DFT results

1. (100)-oriented Cu$_{2}$MgGeSe$_{4}$ surface in I-42m, No. 121, 14.3 Å thick layer: DFT (LDA) E$_{vac}$ − E$_{VBM}$ 6.0 eV
2. LiAlSi in F-43m, As substituting for Si, 1 in 16: PET-OMat-S (machine-learned potential) ΔE$_{sub}$ -0.5 eV
3. Sc$_{4}$GeS$_{2}$ in P2$_{1}$/m, No. 11, neutral Ge vacancy, 28-atom host supercell, chemical potentials taken from the elemental phases: DFT-PBEsol formation enthalpy 2.8 eV
4. 3R-copper gallium oxide, Pd replacing Cu, dopant: Pd, 25%: mTASK total spin magnetic moment of the cell 1 μ_B, largest local magnetic moment (spin contribution) 0.452 μ_B
5. NiCoB in Fdd2, No. 43: DFT-PBEsol DOS within ~0.4 eV of E$_{F}$ 0.886 states/eV per atom
6. La6IrP2Se3 in P-1: DFT-HSE06 DOS within ~0.4 eV of E$_{F}$ 0.433 states/eV per atom
7. VMo$_{3}$Se$_{8}$ in Imm2, No. 44, neutral Se vacancy (site 4 of 4), cell size N$_{atoms}$ = 24: rVV10 DOS within ~0.4 eV of E$_{F}$ 0.352 states/eV per atom, spin polarization P close to the Fermi level -5.69 %, total spin magnetic moment of the cell 1.125 μ_B, largest local magnetic moment (spin contribution) 0.711 μ_B
8. HfPdNi in I4mm, (110) surface, 6.9 Å film: PET-OMat-S (machine-learned potential) surface energy σ 1.5 J m⁻²
9. (100)-oriented AlIn$_{2}$Sr$_{2}$ surface in C2/m, No. 12, 10.4 Å thick layer: DFT-PBEsol surface energy σ 0.9 J m⁻²
10. Hg$_{3}$Cd$_{2}$S$_{3}$Se$_{2}$ in Imm2, No. 44, Sb replacing Se (site 2 of 2), 1 of 6 replaced: DFT-PBEsol (remark: doubtful) ΔE$_{sub}$ 1.8 eV
11. B$_{2}$PAs in Cm, No. 8, S replacing P, +1.2% biaxial strain in the (10-10) plane (cubic {211}), 1 in 9 substituted: DFT-PBEsol (remark: doubtful) ΔE$_{sub}$ 1.7 eV
12. Pd$_{9}$TaMg$_{2}$ in P4/mmm, No. 123: r²SCAN+SOC DOS within ~0.4 eV of E$_{F}$ 0.654 states/eV per atom
13. ZnGa2Se2S2 in P-42m: DFT-PBEsol a 5.297 angstrom, unit-cell parameter c 10.86 angstrom, theoretical density 4.653 g cm⁻³, average nearest-neighbor distance ⟨d$_{NN}$⟩ 2.357 angstrom, mean bond length at the Ga site for 4-fold coordination 2.361 angstrom
14. V$_{4}$N$_{3}$, slab model of the (100) surface, roughly 8 Å in thickness, outermost V sites occupied by Cr: DFT-PBEsol (remark: doubtful) average nearest-neighbor distance ⟨d$_{NN}$⟩ 1.919 angstrom, distance between the outermost atomic planes 6.420 angstrom, nearest-neighbour separation between a substitutional atom and the host film 1.852 angstrom
15. MnSrTeO$_{6}$ in P312, No. 149, neutral H interstitial, cell size N$_{atoms}$ = 27: DFT-PBEsol total spin magnetic moment of the cell 8 μ_B, largest local magnetic moment (spin contribution) 2.308 μ_B
16. As$_{3}$Se$_{2}$ in R-3m, No. 166, neutral As vacancy (3-fold site), supercell of 35 atoms, under arsenic-rich conditions: DFT (LDA) (remark: doubtful: it relaxed to a cell whose proportions differ from the given one's by over 8%) formation enthalpy 1.0 eV
17. CaCu2AsSb in P3m1: SCAN DOS within ~0.4 eV of E$_{F}$ 0.448 states/eV per atom
18. Cd$_{3}$BeS$_{2}$Te$_{2}$ in R3m, No. 160: SevenNet-l3i5 (machine-learned potential) formation energy from the elements -0.5 eV atom⁻¹
19. rhombohedral BaBiO3 in R-3, Mg substituting for Bi (site 1 of 2), 25% Mg: DFT-PBEsol DOS within ~0.4 eV of E$_{F}$ 0.052 states/eV per atom
20. In$_{3}$Ru$_{2}$Sc$_{3}$ in P31m, No. 157, neutral Ru on the Sc site, cell size N$_{atoms}$ = 24: r²SCAN+D3(BJ)+SOC DOS within ~0.4 eV of E$_{F}$ 0.690 states/eV per atom
21. (110)-oriented FeRuP$_{4}$ surface in P2/m, No. 10, 12.2 Å thick layer: DFT-HSE06 CBM depth below vacuum 4.8 eV
22. (11-20)-oriented ScYAsTe surface in R3m, No. 160, 10.0 Å thick layer: SevenNet-0 (machine-learned potential) surface energy σ 0.7 J m⁻²
23. ReMoW$_{2}$S$_{8}$ in Imm2, No. 44, Bi replacing W, 1 of 4 replaced: SG4 (remark: doubtful: it includes the strain energy of another functional's geometry) ΔE$_{sub}$ 6.1 eV
24. CoRuSi$_{2}$ in P2$_{1}$, No. 4: DFT-PBEsol DOS within ~0.2 eV of E$_{F}$ 0.597 states/eV per atom, spin polarization P close to the Fermi level -13.35 %, largest local magnetic moment (spin contribution) 0.555 μ_B